First-principles data

| formula | symmetry | case | method | result |
|---|---|---|---|---|
| AuNiO2 | P63/mmc | - | DFT (PBEsol) | formation enthalpy -0.6 eV per atom |
| 1T-TiSe2 | P-3m1, no. 164 | +3% biaxial strain in the (0001) plane | DFT (LDA) | lowest optical-branch frequency at the BZ center (negative for an imaginary mode) 141.8 cm-1 |
| Ta2Cr2CN3 | C2/m, no. 12 | - | MACE-MPA-0 (machine-learned potential) | formation enthalpy -0.6 eV per atom |
| GeSi3O8 | P3, no. 143 | - | DFT (LDA) | m_e* 1.34 m0 |